- BiSbSe3, sheet: GGA-PBEsol average nearest-neighbor distance 2.827 angstrom, vertical height h between the lowest and highest atoms 6.965 angstrom, unit-cell parameter a 4.052 angstrom, unit-cell edge length b 21.09 angstrom, Se-site bond distance averaged over the first neighbor shell 2.913 angstrom